Calculated properties

With AM05, we obtain for a neutral vacancy on the niobium sublattice in NbSiC2 [R3m] (28-atom supercell, referenced to the pure elements) (remark: doubtful: it includes the strain energy of another functional's geometry) a defect formation energy of 3.59 eV.